Computed values

gas-phase reaction Zr(NHtBu)(NMe2)3 → Zr(NH2)(NMe2)3 + Me2C=CH2 | ωB97M(2)//PBE0-D3(BJ) (remark: not checked against measurements) | one-step enthalpic barrier at 298 K: 282.5 kJ/mol
rutile germania, oxygen–germanium divacancy, charge -1, spin 1/2, about Cs symmetry, nucleus: O with 2 Ge at 1.78 Å, 2.78 Å from the atom with the most spin, mean of 2 alike | HSE06 | ¹⁷O A-tensor eigenvalue of smallest magnitude: -3.49 MHz | ¹⁷O A-tensor eigenvalue of intermediate magnitude: -3.59 MHz | ¹⁷O principal hyperfine coupling constant (largest in magnitude): -13.6 MHz | core correction A_1c to the ¹⁷O Fermi-contact hyperfine coupling: 2.50 MHz
gaseous RuOF3, name: trifluorooxoruthenium | ωB97X-D3(BJ) | zero-point energy: 0.252 eV | lowest normal-mode frequency (harmonic): 96 cm^-1 | highest harmonic frequency: 1100 cm^-1
pristine Cu(111), adsorbed product of the step aniline → NHPh* + H* (aniline dissociates at a bond to H), surface coverage 1.14 nm⁻² | r²SCAN on r²SCAN+rVV10 geometries (remark: the product may have lower forms) | Φ (with adsorbate): 3.99 eV
a Si dangling bond (backed by three N) near the interface of Si3N4 on the polar faces of GaN, 1.0 Å into the amorphous Si3N4 from interface 2, the N face, (000-1), of GaN against Si3N4, total charge 0, reaction: Si-H + H′2 → Si-H′ + HH′ | r²SCAN+rVV10 (remark: one path at one site in one model; not checked against measurements) | forward reaction barrier: 1.74 eV | E_TS − E_FS: 2.47 eV | energy change of the reaction (products minus reactants): -0.72 eV
sinoite (disilicon dinitride oxide), O vacancy neighboring a F atom occupying an O lattice site, charge +1, atom: F with 2 Si at 1.78 to 1.79 Å, part of the defect | PBEsol ΔSCF on r²SCAN geometries (remark: such values missed their lab check, which had only other elements) | F 1s core-level shift with respect to F_O in the +1 charge state: -0.03 eV
silicon (Si), Ti interstitial, charge +2, spin 1, about C3v symmetry, nucleus: Si with 4 Si at 2.35 to 2.42 Å and 1 Ti at 2.81 Å, 2.81 Å from the atom with the most spin, mean of 3 alike | HSE06 (remark: the isotropic part lacks core polarization) | ²⁹Si a_iso: -3.79 MHz | anisotropic ²⁹Si hyperfine constant b (A∥ = a + 2b): -5.11 MHz
process W(O)H2(g) + e⁻ → WH2(g) + O⁺(g) + 2e⁻ | CCSD(T)//ωB97X-D3(BJ) (remark: not checked against measurements; some of this molecule's thresholds have a large triples correction) | E_th (thermochemical, 0 K): 21.17 eV
alpha-quartz SiO2 (P3221), C on O's site, charge +1, spin 1/2, about C1 symmetry, nucleus: Si with 4 O at 1.59 to 1.64 Å, 4.24 Å from the atom with the most spin | DD-PBE0 on HSE06 geometries (remark: this charge is never the stable one; the isotropic part lacks core polarization) | ²⁹Si a_iso: -8.05 MHz | anisotropic ²⁹Si hyperfine constant b (A∥ = a + 2b): -0.78 MHz
reaction Ti(CH3NCH2)(N(CH3)2)2(Cp)* → Ti(N(CH3)2)2(Cp)* + CH3NCH2* on Al-terminated γ-TiAl(110) | harmonic transition-state theory on RPBE//rev-vdW-DF2 (remark: may include the slab's own magnetism; the program warned about an electronic state) | log10 k_f(200 °C) in s⁻¹: 5.9 | log10 k_f(300 °C) in s⁻¹: 6.9 | log10 k_f(400 °C) in s⁻¹: 7.6 | log10 of the backward rate constant in site⁻¹ s⁻¹ at 300 °C and unit coverages: -0.3
cubic zinc-blende GaN with Zr substituted on 12.5% of the cation sites and 4.17% of the cation sites left vacant for charge compensation, cell and ions relaxed to zero stress, single Ga40Zr6N48 SQS cell | PBEsol (remark: not checked against measurements) | unit-cell edge length a: 4.542 Å
*TiHF → *TiF + *H on the N/Ti-terminated TiN(100) facet | rev-vdW-DF2 (remark: this method puts whole depositions too far uphill) | reaction energy with each species adsorbed separately: 1.27 eV
NH3/Mo(110) with 1.1 preadsorbed C6H5C2H5 per nm², 1.75 nm² cell, PhEt: ethylbenzene | rev-vdW-DF2 | adsorbate net charge from Bader charge analysis: 0.03 e | ΔΦ_ads: -0.32 eV | maximum harmonic vibrational wavenumber of the adsorbate: 3426 cm^-1
InP (F-43m), under a constant hydrostatic tension of 2 GPa, in tension along [100], other stresses relaxed, stress and strain counted from the hydrostatic state | r2SCAN | transverse strain perpendicular to the loading direction and to [010] at 15% tensile strain: -3.8 % | transverse strain perpendicular to the loading direction and to [010] at 17.5% tensile strain: -4.1 % | transverse strain perpendicular to the loading direction and to [010] at 20% tensile strain: -4.5 % | transverse strain perpendicular to the loading direction and to [010] at 22.5% tensile strain: -4.7 % | transverse strain perpendicular to the loading direction and to [010] at 25% tensile strain: -4.9 % | transverse strain perpendicular to the loading direction and to [010] at 27.5% tensile strain: -5.1 %
cubic carbon (C) (No. 227), Mo interstitial, zero net charge | HSE06 (partly with r²SCAN force constants) + T-matrix and Boltzmann transport (remark: the same calculation in r2SCAN missed its lab check; from a small supercell, whose images affect the defect strongly) | critical defect concentration for a 10% drop in κ_L at room temperature: 8.2e+17 cm^-3 | critical defect concentration for a 50% drop in κ_L at room temperature: 1.2e+19 cm^-3
wurtzite cadmium selenide, Mg interstitial | HSE06 + a hydrogenic model with r²SCAN's band mass (remark: a lower state may be missing; spin-orbit coupling matters here, and is left out; this method missed its lab check) | (2+/+) level relative to the valence band maximum: 1.52 eV | (2+/+) level's depth below the conduction band minimum: 0.07 eV | (+/0) level relative to the valence band maximum: 1.57 eV | (+/0) level's depth below the conduction band minimum: 0.02 eV
the reaction Ru(C2H5)Cp(CO)2* → Ru(cyclo[CCHCHCHCH])(C2H5)(CO)2* + H* on Ru(0001) precovered with 10.1 O per nm², 1.59 nm² cell | optB88-vdW//rev-vdW-DF2 (remark: the same calculation in rev-vdW-DF2 missed its lab check on clean surfaces' barriers; any barrier to entering the layer is left out) | transition-state level on the energy profile, with the gas-phase reactant as zero: -0.09 eV
gas-phase dissociation ScH(vinyl)2 → ScH(vinyl) + C2H3 | CCSD(T)//ωB97X-D3(BJ) (remark: not checked against measurements) | bond cleavage energy at 0 K: 3.72 eV
a single Mn adatom on monolayer WSe2 | r²SCAN+rVV10 | d(ad–Se), shortest, most stable site: 2.66 Å | elevation above the unadsorbed surface's outermost atom at the energetically lowest site: 1.87 Å | q_Bader at the most stable adsorption site: 0.56 e | abs(μ_spin) on the adatom (Hirshfeld, lowest site): 5.17 Bohr magnetons
isolated neutral As–Mo atom pair, unrestricted formalism, lowest electronic state obtained | scalar-relativistic r²SCAN | difference between the numbers of majority- and minority-spin electrons at 0.3 Å: 1 | difference between the numbers of majority- and minority-spin electrons at 0.35 Å: 1 | difference between the numbers of majority- and minority-spin electrons at 0.4 Å: 1 | difference between the numbers of majority- and minority-spin electrons at 0.45 Å: 3 | difference between the numbers of majority- and minority-spin electrons at 0.5 Å: 1 | difference between the numbers of majority- and minority-spin electrons at 0.6 Å: 1
Sn-substituted perovskite CaTiO3 (3 Sn on Ti sites per 8 formula units), one SQS realization, zero-stress geometry, s.g. P1, a ≤ b ≤ c in pseudocubic notation | PBEsol (remark: not checked against measurements; includes local shifts around the defects) | mean Ti polar displacement along the a axis: 0.047 Å | mean Ti polar displacement ⟨u_b⟩: 0.022 Å | average c-axis polar displacement of titanium atoms: 0.037 Å
gas-phase dissociative ionization e⁻ + HiPr-fmd → (CH3)2CHNCHNH + iPr⁺ + 2 e⁻, parent molecule: N,N'-diisopropylformamidine | B2GP-PLYP-D3(BJ)//ωB97X-D3(BJ) (remark: this method's mean absolute error is over its lab check's limit) | E_th (thermochemical, 0 K): 10.81 eV
AlF3 in the amorphous phase, ligand transfer F* + AlCl(CH3)2 → Cl* + AlF(CH3)2, which hands Cl to a top Al atom (originally bonded to 5 F), simulation cell with a 1.39 nm² cross-section parallel to the surface | rev-vdW-DF2//r²SCAN+rVV10 (remark: r2SCAN+rVV10 missed its lab check on barriers; a higher saddle may lie on the way; a lower path may exist; one site of one small amorphous model; the barrier may be largely the molecule's release from another site) | barrier height measured from the adsorbed state: 0.92 eV | saddle-point energy relative to the separated reactants: -0.92 eV | reverse barrier from the adsorbed products: 0.09 eV | overall barrier including desorption (largest rise from any state to a later one): 1.93 eV
pristine Ir(111), surface Ir atom (bonded to 9 Ir, and to Mg of the adsorbate; level with the adsorbate-free surface's top heavy atom; one of 2 alike) beside intact adsorbed MgCp2, surface coverage 0.98 nm⁻² | r²SCAN on r²SCAN+rVV10 geometries (remark: partly dissociated, with a bond stretched by over 18%) | Bader charge on Ir in the ground state: -0.36 e | Bader charge on Ir in the core-hole state, including the charge of the hole: -0.48 e
the gas-phase ion-pair formation e⁻ + HCHO → CH2⁺ + O⁻ + e⁻ | B2GP-PLYP-D3(BJ)//ωB97X-D3(BJ) (remark: not checked against measurements) | E_th (thermochemical, 0 K): 16.43 eV
isolated neutral Y–Sb atom pair, lowest-energy state found, with respect to the isolated atoms | scalar-relativistic MP2 (remark: not checked against measurements) | V(r = 0.4 Å): 5490.2 eV | V(r = 0.45 Å): 3906.9 eV | V(r = 0.5 Å): 2882.4 eV | V(r = 0.6 Å): 1673.1 eV | V(r = 0.7 Å): 998.6 eV | V(r = 0.8 Å): 599.0 eV
amorphous In-Ga-Zn oxide (In:Ga:Zn = 1:3:2), In atom (bonded to 6 O at 2.05 to 2.39 Å), defect-free, quenched sample 7 | r²SCAN with semicore states (remark: such values missed their lab check, which had only other elements; a learned potential made the glass) | ¹¹⁵In quadrupolar coupling constant C_Q: 264 MHz
one Al atom on free-standing monolayer h-BN with a four-atom hole (one N and its three neighbours) whose 6 rim atoms are replaced by O, where it lands, in a periodic sheet of 68 atoms | r²SCAN+rVV10 | E_HOMO − E_vac (atom side): -2.52 eV | energy of the lowest unoccupied state referenced to the atom-side vacuum level: -1.57 eV
GaAs (F-43m), under a constant hydrostatic pressure of 4 GPa, in tension along [111], other stresses relaxed, stress and strain counted from the hydrostatic state | r2SCAN | lateral strain in the [1-10] direction at 1% elongation: -0.2 % | lateral strain in the [1-10] direction at 2.5% elongation: -0.5 % | lateral strain in the [1-10] direction at 5% elongation: -0.9 % | lateral strain in the [1-10] direction at 7.5% elongation: -1.3 % | lateral strain in the [1-10] direction at 10% elongation: -1.6 % | lateral strain in the [1-10] direction at 12.5% elongation: -1.8 %
isolated neutral Mo–Sb atom pair, lowest-energy state found, with respect to the isolated atoms | scalar-relativistic CCSD(T) (remark: not checked against measurements) | V(r = 1.4 Å): 50.27 eV | V(r = 1.5 Å): 33.51 eV | V(r = 1.8 Å): 7.812 eV | V(r = 2 Å): 1.513 eV | V(r = 2.2 Å): -0.985 eV | V(r = 2.4 Å): -1.749 eV
cubic boron nitride (BN) (No. 216), pure shear stress on the (111) plane in the [-1-12] direction | r2SCAN | minimum acoustic wave modulus ρv_min² (23.2% shear strain): 125.7 GPa
Mo(CO)4 adsorbed on the Si-terminated Mo3Si(110) surface | r²SCAN+rVV10//rev-vdW-DF2 (remark: the same calculation in rev-vdW-DF2 missed its lab check; some starts fell apart, so it may be short-lived) | formation energy (reference phases: Mo(s), CH4(g), H2O(g), H2(g)): 6.85 eV